hexagonal Al6Zn2Rh (P-62m), (10-10) surface, 6.1 Å film by r²SCAN+D3(BJ)-ATM → work function Φ 4.51 eV
hexagonal Au6Ba2Ge3 (P-62m), (10-10) surface, 6.8 Å film by r²SCAN+SOC → work function Φ 2.99 eV